According to r2SCAN, Pd13Ga5 (space group C2/m, monoclinic) has a mean Bader charge (Pd) of -0.26 e and a mean Bader charge (Ga) of 0.68 e.

At the r2SCAN level, Sc5GeTe4 (space group I4/m, tetragonal) shows a mean Bader charge (Sc) of 1.55 e, a mean Bader charge (Ge) of -2.09 e and a mean Bader charge (Te) of -1.41 e.

At the r2SCAN level, CuGeO3 (space group P21/c) shows a mean Bader charge (Cu) of 1.23 e, a mean Bader charge (Ge) of 2.50 e and a mean Bader charge (O) of -1.25 e.

At the r2SCAN level, La2Pd5Cu2 (space group P4/mmm) shows a mean Bader charge (La) of 1.56 e, a mean Bader charge (Pd) of -0.52 e and a mean Bader charge (Cu) of -0.25 e.

According to r2SCAN, RbTl3(SeO4)2 (space group P-3m1) has a mean Bader charge (Rb) of 0.89 e, a mean Bader charge (Tl) of 0.83 e, a mean Bader charge (Se) of 2.95 e and a mean Bader charge (O) of -1.16 e.

According to r²SCAN+rVV10, SrLaSe2 (space group P4/mmm, tetragonal) has a mean Bader charge (Sr) of 1.44 e, a mean Bader charge (La) of 1.60 e and a mean Bader charge (Se) of -1.52 e.

At the r²SCAN+rVV10 level, Y5NiBi2 (space group Pnma, orthorhombic) shows a mean Bader charge (Y) of 1.35 e, a mean Bader charge (Ni) of -2.72 e and a mean Bader charge (Bi) of -2.01 e.

According to r²SCAN+U, Ag2CrH2F8 (space group C2/m) has a mean Bader charge (Ag) of 1.04 e, a mean Bader charge (Cr) of 2.15 e, a mean Bader charge (H) of 0.76 e and a mean Bader charge (F) of -0.72 e.

At the r2SCAN level, La5In2Ge (space group Pbam, orthorhombic) shows a mean Bader charge (La) of 1.04 e, a mean Bader charge (In) of -1.65 e and a mean Bader charge (Ge) of -1.92 e.

At the r2SCAN level, Fe2B3 (space group P63/mmc, hexagonal) shows a mean Bader charge (Fe) of 0.28 e and a mean Bader charge (B) of -0.19 e.

According to r²SCAN+rVV10, Ba2GaBiSb (space group Pmmn, orthorhombic) has a mean Bader charge (Ba) of 1.29 e, a mean Bader charge (Ga) of -0.17 e, a mean Bader charge (Bi) of -1.00 e and a mean Bader charge (Sb) of -1.42 e.

At the r2SCAN level, Sc2AsTe (space group P63/mmc) shows a mean Bader charge (Sc) of 1.61 e, a mean Bader charge (As) of -1.88 e and a mean Bader charge (Te) of -1.33 e.

According to r²SCAN+rVV10, FrCoAmSe3 (space group Cmcm, orthorhombic) has a mean Bader charge (Fr) of 0.81 e, a mean Bader charge (Co) of 0.70 e, a mean Bader charge (Am) of 1.61 e and a mean Bader charge (Se) of -1.04 e.

According to r²SCAN+rVV10, YAlSe3 (space group Pm, monoclinic) has a mean Bader charge (Y) of 1.95 e, a mean Bader charge (Al) of 2.22 e and a mean Bader charge (Se) of -1.39 e.

According to r²SCAN+rVV10, SrZnSb2 (space group I4/mmm, tetragonal) has a mean Bader charge (Sr) of 1.40 e, a mean Bader charge (Zn) of 0.29 e and a mean Bader charge (Sb) of -0.84 e.

According to r2SCAN, Nd5Ge3C (space group P63/mcm, hexagonal) has a mean Bader charge (Nd) of 1.46 e, a mean Bader charge (Ge) of -1.79 e and a mean Bader charge (C) of -1.94 e.

According to r²SCAN+rVV10, Ba2MgSe3 (space group Pnma, orthorhombic) has a mean Bader charge (Ba) of 1.45 e, a mean Bader charge (Mg) of 1.63 e and a mean Bader charge (Se) of -1.51 e.

According to r2SCAN, half-Heusler ZrCoSb (space group F-43m, cubic) has a mean Bader charge (Zr) of 1.52 e, a mean Bader charge (Co) of -0.91 e and a mean Bader charge (Sb) of -0.61 e.

At the r2SCAN level, B2 PdZn shows a mean Bader charge (Pd) of -0.48 e and a mean Bader charge (Zn) of 0.48 e.

According to r2SCAN, Ti2Ir (space group I4/mmm, tetragonal) has a mean Bader charge (Ti) of 0.98 e and a mean Bader charge (Ir) of -1.81 e.

At the r²SCAN+rVV10 level, Cs3K3CaI8 (space group R-3m, rhombohedral) shows a mean Bader charge (Cs) of 0.82 e, a mean Bader charge (K) of 0.83 e, a mean Bader charge (Ca) of 1.54 e and a mean Bader charge (I) of -0.81 e.

At the r2SCAN level, LiMoS2 (space group P-1, triclinic) shows a mean Bader charge (Li) of 0.89 e, a mean Bader charge (Mo) of 1.24 e and a mean Bader charge (S) of -1.07 e.

At the r2SCAN level, Sc5Ge4 (space group Pnma, orthorhombic) shows a mean Bader charge (Sc) of 1.51 e and a mean Bader charge (Ge) of -1.89 e.

According to r2SCAN, Ti3In3Al2 (space group P-62m, hexagonal) has a mean Bader charge (Ti) of 0.91 e, a mean Bader charge (In) of -0.51 e and a mean Bader charge (Al) of -0.59 e.